Computed values

[r2SCAN] RbCa2ReN4 [Pmn21]: electron mass (along b) = 1.9 m_e, electron mass (along c) = 2.5 m_e, electron mass (along a) = 3.7 m_e
[r2SCAN] Ni3ZnB [P63/mmc, hexagonal]: interband ε2 (3 eV) = 9.3, interband ε2 (5 eV) = 7.8